crystal, case, theory, remark, result
bcc Mo(110) / MnP-type PdSi(010) junction, "layers listed bottom to top, 15:3 commensurate supercell, up to 2.6% strain, close-packed directions misaligned by 2° between successive crystals", RPBE, the same calculation in r2SCAN missed its lab check; an idealized interface, Wad of the Mo/PdSi interface with Mo below 2.92 J m-2
the N-terminated rock-salt TiN(111) / C11b MoSi2(110) junction, "listed from the bottom up, matched at 7:3 surface cells, strained by up to 0.6%, each crystal's close-packed rows turned from the last one's by 19°", r²SCAN, this method missed its lab check; an idealized interface, work of adhesion of MoSi2 on TiN 2.42 J m-2
the fcc Cu(111) / Al-terminated θ-CuAl2(110) junction, "listed from the bottom up, matched at 4:1 surface cells, strained by up to 2.7%, each crystal's close-packed rows turned from the last one's by 28°", RPBE, the same calculation in r2SCAN missed its lab check; an idealized interface, Wad of the Cu/CuAl2 interface with Cu below 1.79 J m-2
"Rh/TaN/Rh via interface, fcc Rh(111) on both sides, with 7 atomic planes of Ta-terminated rock-salt TaN(111)", "layers given from bottom to top, coincidence supercell of 4:3:4 surface cells, strain ≤ 0.1%, close-packed directions rotated by 30° then 30° from one crystal to the next, both leads in the same orientation", PBEsol, the same calculation in r2SCAN missed its lab check; an idealized interface, adhesion energy between the TaN and the upper Rh 6.15 J m-2
CsCl-type NiAl(110) / C11b WSi2(110) junction, "layers listed bottom to top, 8:5 commensurate supercell, up to 1.6% strain, close-packed directions misaligned by 24° between successive crystals", PBEsol, the same calculation in r2SCAN missed its lab check; an idealized interface, work of adhesion of WSi2 on NiAl 3.32 J m-2
coincidence interface of Ru(0001) with N-terminated WC-type TaN(0001), "16:13 coincidence cell, rotation angle 13.9°, TaN strained by 2.2% and 2.2%", RPBE, the same calculation in r2SCAN missed its lab check; an idealized interface; the parted face is only metastable, work of adhesion 2.12 J m-2
"metal/barrier/metal stack of fcc Rh(111), 4 atomic planes of NaCl-structure HfN(001), and fcc Rh(111)", "written from the bottom layer up, lattice-matched with 5:3:5 surface cells, strains up to 1.9%, close-packed rows misoriented by 14° at the lower interface and 14° at the upper, upper lead a twin of the lower", r²SCAN, this method missed its lab check; an idealized interface; it has moments that may be an artifact, adhesion energy between the HfN and the upper Rh 3.27 J m-2
hcp Ru(0001) / L12 Al3Li(111) junction, "stacking listed from the bottom, 4:1 coincidence supercell, up to 2.3% strain, close-packed rows aligned", r²SCAN, this method missed its lab check; an idealized interface, Wad of the Ru/Al3Li interface with Ru below 4.36 J m-2
the bcc Mo(110) / 4 atomic planes of bcc W(110) / bcc Mo(110) junction, "listed from the bottom up, strained by up to 0.4%, close-packed rows parallel", r²SCAN, this method missed its lab check; an idealized interface, adhesion energy between the tungsten layer and the upper molybdenum 6.55 J m-2
the Al-terminated θ-CuAl2(110) / CsCl-type IrAl(110) junction, "listed from the bottom up, matched at 5:8 surface cells, strained by up to 0.1%, each crystal's close-packed rows turned from the last one's by 22°", PBEsol, the same calculation in r2SCAN missed its lab check; an idealized interface; a lower structure may exist, work of adhesion of IrAl on CuAl2 2.76 J m-2
the C49 ZrSi2(001) / 4 atomic planes of hcp Ru(0001) / C49 ZrSi2(001) junction, "listed from the bottom up, matched at 4:17:4 surface cells, strained by up to 2.5%, each crystal's close-packed rows turned from the last one's by 10° then 10°", RPBE, the same calculation in r2SCAN missed its lab check; an idealized interface, ideal work of adhesion between the ruthenium layer and the ZrSi2 above it 3.01 J m-2
bcc Mo(110) / P63/mmc Al3Ir(11-20) junction, "stacking listed from the bottom, 9:1 coincidence supercell, up to 2.8% strain, close-packed rows aligned", PBEsol, the same calculation in r2SCAN missed its lab check; an idealized interface, Wad of the Mo/Al3Ir interface with Mo below 4.25 J m-2
coherent interface of Ir(111) with Ru(0001), "near-coincidence match 1:1, rotated through 0°, Ru layer strained in plane by 0.5% and 0.5%", r²SCAN, this method missed its lab check; an idealized interface, work of adhesion 5.48 J m-2
Ta-terminated rock-salt TaN(111) / bcc W(110) junction, "layers listed bottom to top, 5:6 commensurate supercell, up to 1% strain, close-packed directions misaligned by 19° between successive crystals", PBEsol, the same calculation in r2SCAN missed its lab check; an idealized interface, adhesion energy of tungsten on TaN 5.65 J m-2
"Cu/TaN/Cu via interface, fcc Cu(111) on both sides, with 7 atomic planes of N-terminated rock-salt TaN(111)", "layers given from bottom to top, coincidence supercell of 13:9:13 surface cells, strain ≤ 1.5%, close-packed directions rotated by 14° then 14° from one crystal to the next, both leads in the same orientation", PBEsol, the same calculation in r2SCAN missed its lab check; an idealized interface; a layer is distorted or partly rebuilt, adhesion energy between the TaN and the upper Cu 1.23 J m-2
hcp Ru(0001) / 7 atomic planes of N-terminated rock-salt TiN(111) / bcc Mo(110) junction, "written from the bottom layer up, lattice-matched with 15:12:14 surface cells, strains up to 3.8%, close-packed rows misoriented by 19° at the lower interface and 0° at the upper", RPBE, the same calculation in r2SCAN missed its lab check; an idealized interface, Wad of the Ru(bottom)/TiN interface 1.87 J m-2; adhesion energy between the TiN and the upper Mo 3.79 J m-2
the bcc W(110) / 7 atomic planes of bcc Ta(110) / bcc W(110) junction, "listed from the bottom up, strained by up to 2.7%, close-packed rows parallel", PBEsol, the same calculation in r2SCAN missed its lab check; an idealized interface, adhesion energy between the tantalum layer and the upper tungsten 6.56 J m-2
(111) fcc Cu / (110) C11b WSi2 heterojunction, "stacking listed from the bottom, 3:1 coincidence supercell, up to 1.9% strain, close-packed rows aligned", r²SCAN, this method missed its lab check; an idealized interface, Wad of the Cu/WSi2 interface with Cu below 3.00 J m-2
B1 ZrN (001)–FCC Cu (111) contact, "stacking listed from the bottom, 8:15 coincidence supercell, up to 1.3% strain, close-packed rows aligned", r²SCAN, this method missed its lab check; an idealized interface, adhesion energy of copper on ZrN 1.60 J m-2
the C11b MoSi2(110) / 4 atomic planes of bcc Ta(110) / C11b MoSi2(110) junction, "listed from the bottom up, matched at 3:7:3 surface cells, strained by up to 2.1%, each crystal's close-packed rows turned from the last one's by 6° then 6°", PBEsol, the same calculation in r2SCAN missed its lab check; an idealized interface, ideal work of adhesion between the tantalum layer and the MoSi2 above it 4.57 J m-2
bcc W(110)/CsCl-type RuSi(110) interface, "layers listed bottom to top, 11:6 commensurate supercell, up to 2.1% strain, close-packed directions misaligned by 9° between successive crystals", RPBE, the same calculation in r2SCAN missed its lab check; an idealized interface, Wad of the W/RuSi interface with W below 3.48 J m-2
L12 Al3Sc(111) / 4 atomic planes of hcp Ti(0001) / L12 Al3Sc(111) junction, "layer sequence from the bottom, lattice-matched with 1:4:1 surface cells, maximum strain of 1%, close-packed rows unrotated, leads aligned with each other", RPBE, the same calculation in r2SCAN missed its lab check; an idealized interface, ideal work of adhesion between the titanium layer and the Al3Sc above it 2.94 J m-2
the Mo2N (fcc metal with ordered N in half of its octahedral holes)(001) / fcc Cu(111) junction, "listed from the bottom up, matched at 3:10 surface cells, strained by up to 1.5%, each crystal's close-packed rows turned from the last one's by 14°", r²SCAN, this method missed its lab check; an idealized interface, adhesion energy of copper on Mo2N 2.41 J m-2
interface between bcc Mo(110) and C40-type VSi2(0001), "layers listed bottom to top, 10:4 commensurate supercell, up to 0.8% strain, close-packed directions misaligned by 4° between successive crystals", PBEsol, the same calculation in r2SCAN missed its lab check; an idealized interface, Wad of the Mo/VSi2 interface with Mo below 4.69 J m-2
N-terminated rock-salt TaN(111) / C54 TiSi2(001) junction, "stacking order from bottom to top, 7:3 coincidence of surface cells, maximum strain 0.3%, 18° twist between close-packed rows of successive crystals, axes chosen so that a < b < c", PBEsol, the same calculation in r2SCAN missed its lab check; an idealized interface, work of adhesion of TiSi2 on TaN 1.75 J m-2
CsCl-type NiAl(110) / Al-terminated θ-CuAl2(110) junction, "stacking listed from the bottom, 7:4 coincidence supercell, up to 2.6% strain, close-packed rows aligned", PBEsol, the same calculation in r2SCAN missed its lab check; an idealized interface; a lower structure may exist, work of adhesion of CuAl2 on NiAl 2.51 J m-2
bcc Mo(110) / 4 atomic planes of W2N (fcc metal with ordered N in half of its octahedral holes)(001) / bcc Mo(110) junction, "written from the bottom layer up, lattice-matched with 8:3:8 surface cells, strains up to 2.6%, close-packed rows misoriented by 8° at the lower interface and 8° at the upper", PBEsol, the same calculation in r2SCAN missed its lab check; an idealized interface; a layer is distorted or partly rebuilt; a lower structure may exist, adhesion energy between the W2N and the upper Mo 5.12 J m-2
the coherent interface of W(001) with TiN(001), "matched at 1:1 surface cells, rotated by 0°, TiN strained by 5.9% and 5.9%", RPBE, "the same calculation in r2SCAN missed its lab check; an idealized interface; the partner is strained, as a thick film wouldn't be; a lower structure may exist", work of adhesion 4.66 J m-2
hcp Ru(0001) / 4 atomic planes of hcp Ti(0001) / hcp Ru(0001) junction, "written from the bottom layer up, lattice-matched with 16:13:16 surface cells, strains up to 1.5%, close-packed rows misoriented by 14° at the lower interface and 14° at the upper", r²SCAN, this method missed its lab check; an idealized interface, adhesion energy between the titanium layer and the upper ruthenium 5.01 J m-2
bcc Mo(110) / C2/m CuAl(010) junction, "layers listed bottom to top, 19:2 commensurate supercell, up to 0.6% strain, close-packed directions misaligned by 2° between successive crystals", PBEsol, the same calculation in r2SCAN missed its lab check; an idealized interface, Wad of the Mo/CuAl interface with Mo below 3.73 J m-2
coincidence interface of Si-terminated CoSi2(111) with Ti(0001), "near-coincidence match 7:12, rotated through 10.9°, Ti layer strained in plane by -2.2% and -2.2%", RPBE, the same calculation in r2SCAN missed its lab check; an idealized interface; the partner has distorted; the interface was relaxed in a higher electronic state; its electronic or magnetic state is unsure, work of adhesion 3.50 J m-2
coincidence interface of Al-terminated θ-CuAl2(001) with O-terminated α-quartz SiO2(0001), "3:5 coincidence cell, rotation angle 15°, SiO2 strained by 3.5% and -0.4%", r²SCAN+rVV10, "the same calculation in r2SCAN missed its lab check; an idealized interface; the partner is strained, as a thick film wouldn't be; a lower structure may exist; the partner has distorted; the bare oxygen-rich face may have a lower form", work of adhesion 6.04 J m-2; work of separation W_sep without interfacial atom transfer 6.04 J m-2